{"compound": "TaMoNiAl(110) slab", "space_group": "F-43m", "system": "t_film = 4.3 Å", "method": "vdW-DF3-opt2", "work function φ [eV]": 4.6}
{"compound": "ZrTi2Co2Si3", "space_group": "Cmcm", "method": "PBEsol", "formation energy from the elements [eV/atom]": -0.9}
{"compound": "Zr5Ga2Sb", "space_group": "Fmmm", "system": "neutral Ga-on-Zr antisite (11-fold site), 32-atom cell", "method": "r2SCAN+SOC", "average DOS within approximately ±0.4 eV of the Fermi level [states/eV per atom]": 0.947}
{"compound": "Sc3Pd2In4", "space_group": "P3", "method": "HSE06", "average DOS within approximately ±0.4 eV of the Fermi level [states/eV per atom]": 0.287}